First-principles data

According to PBEsol, t-phase Hf$_{0.5}$Zr$_{0.5}$O$_2$ (P42/nmc) with 6.25% La (cation-site basis) and 1.56% compensating O vacancies (O-site basis) (clamped to the polar phase's (111) plane at +2% biaxial strain, in its own lowest orientation, one quasi-random Hf15Zr15La2O63 cell) (remark: not checked against measurements; the tetragonal cell is distorted, and is tetragonal only on average) has a minimum pseudocubic lattice parameter of 5.119 Å, an intermediate pseudo-cubic cell parameter of 5.136 Å and a longest pseudocubic lattice constant of 5.245 Å.

According to r2SCAN, tetragonal Hf$_{0.25}$Zr$_{0.75}$O$_2$ (P42/nmc) whose O sites are 6.25% vacant, uncompensated (stress-free, one quasi-random Zr24Hf8O60 cell) (remark: not checked against measurements) has a minimum pseudocubic lattice parameter of 5.071 Å, an intermediate pseudo-cubic cell parameter of 5.081 Å and a longest pseudocubic lattice constant of 5.194 Å.

According to r2SCAN, polar orthorhombic (Pca21) HfO2 with Mg on 3.12% of the cation sites and compensating vacancies on 1.56% of the O sites (clamped to the polar phase's (111) plane at -2% biaxial strain, in its own lowest orientation, one quasi-random Hf31MgO63 cell) (remark: not checked against measurements) has a minimum pseudocubic lattice parameter of 4.999 Å, an intermediate pseudo-cubic cell parameter of 5.037 Å and a longest pseudocubic lattice constant of 5.194 Å.

At the HSE06 level, ZrO$_2$ with the monoclinic P21/c structure and dual cation substitution by Lu (6.25%) and Nb (6.25%) (stress-free, one quasi-random Zr28Lu2Nb2O64 cell) (remark: not checked against measurements) shows a minimum pseudocubic lattice parameter of 5.149 Å, an intermediate pseudo-cubic cell parameter of 5.196 Å and a longest pseudocubic lattice constant of 5.326 Å.

According to LDA, the P21/c monoclinic phase of Hf$_{0.5}$Zr$_{0.5}$O$_2$ with Ge dopants occupying 18.8% of cation sites (stress-free, one quasi-random Hf13Zr13Ge6O64 cell) (remark: not checked against measurements; the monoclinic phase is strongly distorted) has a minimum pseudocubic lattice parameter of 5.022 Å, an intermediate pseudo-cubic cell parameter of 5.032 Å and a longest pseudocubic lattice constant of 5.288 Å.

At the r2SCAN+rVV10 level, orthorhombic antipolar ZrO$_2$ (space group No. 61, Pbca) containing calcium on 3.12% of its cation sites and charge-balancing oxygen vacancies on 1.56% of its O sites (clamped to the polar phase's (001) plane at -3% biaxial strain, in its own lowest orientation, one quasi-random Zr31CaO63 cell) (remark: not checked against measurements) shows a minimum pseudocubic lattice parameter of 4.913 Å, an intermediate pseudo-cubic cell parameter of 5.115 Å and a longest pseudocubic lattice constant of 5.315 Å.

According to LDA, P42/nmc tetragonal Hf$_{0.5}$Zr$_{0.5}$O$_2$ containing 6.25% yttrium and 6.25% tantalum on the metal sites (clamped to the polar phase's (001) plane at -2% biaxial strain, in its own lowest orientation, one quasi-random Hf14Zr14Y2Ta2O64 cell) (remark: not checked against measurements) has a minimum pseudocubic lattice parameter of 4.907 Å, an intermediate pseudo-cubic cell parameter of 5.098 Å and a longest pseudocubic lattice constant of 5.115 Å.

At the r2SCAN+rVV10 level, antipolar orthorhombic (Pbca) ZrO2 with Ce on 6.25% of the cation sites (clamped to the polar phase's (111) plane at 0% biaxial strain, in its own lowest orientation, one quasi-random Zr30Ce2O64 cell) (remark: not checked against measurements) shows a minimum pseudocubic lattice parameter of 5.073 Å, an intermediate pseudo-cubic cell parameter of 5.108 Å and a longest pseudocubic lattice constant of 5.279 Å.

At the HSE06 level, t-phase Hf$_{0.25}$Zr$_{0.75}$O$_2$ (P42/nmc) with 3.12% Sr (cation-site basis) and 1.56% compensating O vacancies (O-site basis) (stress-free, one quasi-random Zr24Hf7SrO63 cell) (remark: not checked against measurements; the tetragonal cell is distorted, and is tetragonal only on average) shows a minimum pseudocubic lattice parameter of 5.099 Å, an intermediate pseudo-cubic cell parameter of 5.103 Å and a longest pseudocubic lattice constant of 5.207 Å.

At the r2SCAN level, Hf$_{0.5}$Zr$_{0.5}$O$_2$:Y (Pca2₁, 6.25% cation-site substitution, 1.56% of O sites vacant for charge balance) (clamped to the polar phase's (111) plane at +1% biaxial strain, in its own lowest orientation, one quasi-random Hf15Zr15Y2O63 cell) (remark: not checked against measurements) shows a minimum pseudocubic lattice parameter of 5.089 Å, an intermediate pseudo-cubic cell parameter of 5.126 Å and a longest pseudocubic lattice constant of 5.295 Å.

According to PBEsol, P42/nmc tetragonal ZrO$_2$ containing 3.12% lutetium and 3.12% niobium on the metal sites (stress-free, one quasi-random Zr30LuNbO64 cell) (remark: not checked against measurements) has a minimum pseudocubic lattice parameter of 5.070 Å, an intermediate pseudo-cubic cell parameter of 5.074 Å and a longest pseudocubic lattice constant of 5.181 Å.

At the PBEsol level, t-phase HfO$_2$ (P42/nmc) with 12.5% Sc (cation-site basis) and 3.12% compensating O vacancies (O-site basis) (clamped to the polar phase's (111) plane at 0% biaxial strain, in its own lowest orientation, one quasi-random Hf28Sc4O62 cell) (remark: not checked against measurements; the tetragonal cell is distorted, and is tetragonal only on average) shows a minimum pseudocubic lattice parameter of 5.062 Å, an intermediate pseudo-cubic cell parameter of 5.065 Å and a longest pseudocubic lattice constant of 5.141 Å.

According to PBEsol, P42/nmc HfO$_2$ containing 12.5 cation% Al, 6.25 cation% Ge and compensating vacancies on 3.12% of O sites (stress-free, one quasi-random Hf26Al4Ge2O62 cell) (remark: not checked against measurements; the tetragonal cell is distorted, and is tetragonal only on average) has a minimum pseudocubic lattice parameter of 5.002 Å, an intermediate pseudo-cubic cell parameter of 5.023 Å and a longest pseudocubic lattice constant of 5.141 Å.

According to r2SCAN, HfO$_2$ in the orthorhombic Pbcn structure with 6.25% Ni on the cation sublattice and 3.12% charge-compensating vacancies on the O sublattice (stress-free, one quasi-random Hf30Ni2O62 cell) (remark: not checked against measurements) has a minimum pseudocubic lattice parameter of 4.923 Å, an intermediate pseudo-cubic cell parameter of 5.209 Å and a longest pseudocubic lattice constant of 5.686 Å.

According to PBEsol, HfO$_2$ with the monoclinic P21/c structure and dual cation substitution by Al (3.12%) and V (3.12%) (stress-free, one quasi-random Hf30AlVO64 cell) (remark: not checked against measurements) has a minimum pseudocubic lattice parameter of 5.080 Å, an intermediate pseudo-cubic cell parameter of 5.139 Å and a longest pseudocubic lattice constant of 5.276 Å.

At the LDA level, t-phase HfO$_2$ (P42/nmc) with 6.25% Ca (cation-site basis) and 3.12% compensating O vacancies (O-site basis) (clamped to the polar phase's (001) plane at -2% biaxial strain, in its own lowest orientation, one quasi-random Hf30Ca2O62 cell) (remark: not checked against measurements; the tetragonal cell is distorted, and is tetragonal only on average) shows a minimum pseudocubic lattice parameter of 4.881 Å, an intermediate pseudo-cubic cell parameter of 5.086 Å and a longest pseudocubic lattice constant of 5.096 Å.

At the LDA level, P42/nmc tetragonal HfO$_2$ containing 6.25% aluminum and 6.25% tantalum on the metal sites (clamped to the polar phase's (001) plane at +2% biaxial strain, in its own lowest orientation, one quasi-random Hf28Al2Ta2O64 cell) (remark: not checked against measurements; the tetragonal cell is distorted, and is tetragonal only on average) shows a minimum pseudocubic lattice parameter of 4.968 Å, an intermediate pseudo-cubic cell parameter of 5.040 Å and a longest pseudocubic lattice constant of 5.282 Å.

At the r2SCAN+rVV10 level, polar orthorhombic (Pca21) Hf0.5Zr0.5O2 with Gd on 6.25% of the cation sites and compensating vacancies on 1.56% of the O sites (clamped to the polar phase's (111) plane at +1% biaxial strain, in its own lowest orientation, one quasi-random Hf15Zr15Gd2O63 cell) (remark: not checked against measurements) shows a minimum pseudocubic lattice parameter of 5.081 Å, an intermediate pseudo-cubic cell parameter of 5.114 Å and a longest pseudocubic lattice constant of 5.286 Å.

At the LDA level, tetragonal (P42/nmc) Hf$_{0.5}$Zr$_{0.5}$O$_2$ doped with 6.25 at.% Ti (cation basis) (clamped to the polar phase's (111) plane at +2% biaxial strain, in its own lowest orientation, one quasi-random Hf15Zr15Ti2O64 cell) (remark: not checked against measurements; the tetragonal cell is distorted, and is tetragonal only on average) shows a minimum pseudocubic lattice parameter of 5.009 Å, an intermediate pseudo-cubic cell parameter of 5.058 Å and a longest pseudocubic lattice constant of 5.158 Å.

At the r2SCAN+rVV10 level, P21/c HfO$_2$ (clamped to the polar phase's (001) plane at +1% biaxial strain, in its own lowest orientation) (remark: not checked against measurements) shows a minimum pseudocubic lattice parameter of 5.069 Å, an intermediate pseudo-cubic cell parameter of 5.204 Å and a longest pseudocubic lattice constant of 5.283 Å.

According to r2SCAN, ZrO$_2$ in the antipolar Pbca structure with a cation-site Ge doping level of 6.25% (clamped to the polar phase's (001) plane at -1% biaxial strain, in its own lowest orientation, one quasi-random Zr30Ge2O64 cell) (remark: not checked against measurements) has a minimum pseudocubic lattice parameter of 5.003 Å, an intermediate pseudo-cubic cell parameter of 5.085 Å and a longest pseudocubic lattice constant of 5.265 Å.

According to LDA, ZrO$_2$ with the monoclinic P21/c structure, Bi acceptors on 12.5% of the cation sublattice, O-site vacancies (3.12%) providing charge compensation (stress-free, one quasi-random Zr28Bi4O62 cell) (remark: not checked against measurements; the monoclinic phase is strongly distorted) has a minimum pseudocubic lattice parameter of 5.160 Å, an intermediate pseudo-cubic cell parameter of 5.178 Å and a longest pseudocubic lattice constant of 5.361 Å.

At the r2SCAN level, ZrO$_2$:Sc (Pca2₁, 6.25% cation-site substitution, 1.56% of O sites vacant for charge balance) (clamped to the polar phase's (111) plane at +3% biaxial strain, in its own lowest orientation, one quasi-random Zr30Sc2O63 cell) (remark: not checked against measurements; the best-oriented polar phase is strongly distorted) shows a minimum pseudocubic lattice parameter of 5.134 Å, an intermediate pseudo-cubic cell parameter of 5.150 Å and a longest pseudocubic lattice constant of 5.340 Å.

According to PBEsol, Hf$_{0.5}$Zr$_{0.5}$O$_2$:Ga (Pca2₁, 6.25% cation-site substitution, 1.56% of O sites vacant for charge balance) (clamped to the polar phase's (001) plane at -2% biaxial strain, in its own lowest orientation, one quasi-random Hf15Zr15Ga2O63 cell) (remark: not checked against measurements) has a minimum pseudocubic lattice parameter of 4.923 Å, an intermediate pseudo-cubic cell parameter of 5.131 Å and a longest pseudocubic lattice constant of 5.255 Å.

According to PBEsol, orthorhombic antipolar HfO$_2$ (space group No. 61, Pbca) containing magnesium on 9.38% of its cation sites and charge-balancing oxygen vacancies on 4.69% of its O sites (stress-free, one quasi-random Hf29Mg3O61 cell) (remark: not checked against measurements) has a minimum pseudocubic lattice parameter of 5.006 Å, an intermediate pseudo-cubic cell parameter of 5.082 Å and a longest pseudocubic lattice constant of 5.170 Å.

At the r2SCAN level, P42/nmc-phase Hf$_{0.5}$Zr$_{0.5}$O$_2$ with 6.25% Al cation substitution, charge-compensated by vacancies on 1.56% of O sites, plus uncompensated vacancies on another 1.56% of O sites (stress-free, one quasi-random Hf15Zr15Al2O62 cell) (remark: not checked against measurements; the tetragonal cell is distorted, and is tetragonal only on average) shows a minimum pseudocubic lattice parameter of 5.060 Å, an intermediate pseudo-cubic cell parameter of 5.062 Å and a longest pseudocubic lattice constant of 5.198 Å.

At the r2SCAN level, antipolar orthorhombic (Pbca) Hf0.5Zr0.5O2 with Te on 12.5% of the cation sites (stress-free, one quasi-random Hf14Zr14Te4O64 cell) (remark: not checked against measurements) shows a minimum pseudocubic lattice parameter of 5.074 Å, an intermediate pseudo-cubic cell parameter of 5.114 Å and a longest pseudocubic lattice constant of 5.289 Å.

According to LDA, tetragonal (P42/nmc) HfO2 with Gd on 3.12% of the cation sites and F on 1.56% of the anion sites (stress-free, one quasi-random Hf31GdO63F cell) (remark: not checked against measurements) has a minimum pseudocubic lattice parameter of 5.017 Å, an intermediate pseudo-cubic cell parameter of 5.017 Å and a longest pseudocubic lattice constant of 5.112 Å.

According to r2SCAN+rVV10, non-polar orthorhombic (Pbcn) HfO2 with Ca on 3.12% of the cation sites and compensating vacancies on 1.56% of the O sites (stress-free, one quasi-random Hf31CaO63 cell) (remark: not checked against measurements) has a minimum pseudocubic lattice parameter of 4.925 Å, an intermediate pseudo-cubic cell parameter of 5.206 Å and a longest pseudocubic lattice constant of 5.681 Å.

At the LDA level, tetragonal P42/nmc Hf$_{0.5}$Zr$_{0.5}$O$_2$ (clamped to the polar phase's (101) plane at +2% biaxial strain, in its own lowest orientation, one quasi-random Hf16Zr16O64 cell) (remark: not checked against measurements; the tetragonal cell is distorted, and is tetragonal only on average) shows a minimum pseudocubic lattice parameter of 5.018 Å, an intermediate pseudo-cubic cell parameter of 5.097 Å and a longest pseudocubic lattice constant of 5.127 Å.

According to r2SCAN+rVV10, baddeleyite-type (P21/c) Hf$_{0.5}$Zr$_{0.5}$O$_2$ with Si substituting 6.25% of the cations and uncompensated vacancies on 1.56% of the O sites (stress-free, one quasi-random Hf15Zr15Si2O63 cell) (remark: not checked against measurements) has a minimum pseudocubic lattice parameter of 5.108 Å, an intermediate pseudo-cubic cell parameter of 5.117 Å and a longest pseudocubic lattice constant of 5.338 Å.

According to r2SCAN, ZrO$_2$ in the antipolar Pbca structure, dual-substituted on the cation sublattice with 6.25% Ga and 6.25% Nb (stress-free, one quasi-random Zr28Ga2Nb2O64 cell) (remark: not checked against measurements) has a minimum pseudocubic lattice parameter of 5.017 Å, an intermediate pseudo-cubic cell parameter of 5.077 Å and a longest pseudocubic lattice constant of 5.242 Å.